Calculated properties

We ran HSE06, with r2SCAN's spin-orbit correction on AlGaHgGeAs4 (P-421m) and found that its calculated band gap in the photodiode is 0.75 eV.
We ran HSE06, with r2SCAN's spin-orbit correction on Pd2P3S (C2/c) (wavelength: 630, thickness: 600, diameter: 10, bias: 0.5, gap: HSE06, bands: semilocal) and found that its calculated band gap in the photodiode is 1.47 eV.
When Y3CNS (P3m1) (wavelength: 850, thickness: 600, diameter: 5, bias: 1.2, gap: HSE06, bands: hse06) is calculated with HSE06, with r2SCAN's spin-orbit correction, the calculated band gap in the photodiode is 0.63 eV.
When MgSnAsP (Cc) is calculated with HSE06, with r2SCAN's spin-orbit correction, the calculated band gap in the photodiode is 1.60 eV.